Simulation summary

[PBEsol on HSE06 geometries] InGaZnO4 in P2/m, Zn on Ga's site, Ga and Zn ordered in rows, charge +1, spin 1, about Cs symmetry, nucleus: In with 6 O at 2.16 to 2.23 Å, 4.68 Å from the atom with the most spin: quadrupolar coupling constant C_Q of ¹¹⁵In = 189 MHz, N↑ − N↓ in the atom's Voronoi cell = -0.001 electrons
[DD-PBE0 on HSE06 geometries] cubic indium(III) oxide, Mn_In, charge 0, spin 2, on the In site with 6 O at a mean 2.19 Å, about C2 symmetry, nucleus: In with 6 O at 2.14 to 2.25 Å, 3.39 Å from the atom with the most spin, mean of 2 alike: quadrupolar coupling constant C_Q of ¹¹⁵In = -132 MHz, N↑ − N↓ in the atom's Voronoi cell = 0.002 electrons